The band of the twist of CH2 bonded to C and N (mixed with the wag of CH2 bonded to C and N; the higher in wavenumber of 2 such; one mode per cell) at the reacting site before the step (O)2Hf(NEtMe)2* + H2O → (O)2Hf(NEtMe)(OH)* + HNEtMe (earlier: Hf(NEtMe)4 binds at O-H and loses NEtMe as HNEtMe, then the grafted group loses NEtMe as HNEtMe to another O-H) on amorphous SiO2 with 4.1 OH/nm² (1.5 nm² supercell) was studied in r2SCAN+rVV10 (remark: such values missed their lab check in r2SCAN+rVV10; one small patch, and a learned potential made the glass), where its harmonic wavenumber equals 1347 cm-1.